DFT results

## Mg4IrCu (space group I422), at 10 GPa
PBEsol results
remark: without LO-TO splitting
ω<sub>max</sub>(Γ): 353 cm-1

## Be<sub>3</sub>HgS<sub>2</sub>Se<sub>2</sub> (space group #25), (001)-plane biaxial strain: +1.6%, cell clamped out of plane
r2SCAN results
remark: without LO-TO splitting
ω<sub>max</sub>(Γ): 577 cm-1

## CdPtSn<sub>2</sub>O<sub>6</sub> (cadmium platinum tin oxide) (space group #65), at a pressure of 3 GPa
PET-OMat-S (machine-learned potential) results
remark: without LO-TO splitting
ω<sub>max</sub>(Γ): 696 cm-1

## HfNi2Si2 (space group I4/mmm), at 20 GPa
HSE06 results
remark: without LO-TO splitting
ω<sub>max</sub>(Γ): 588 cm-1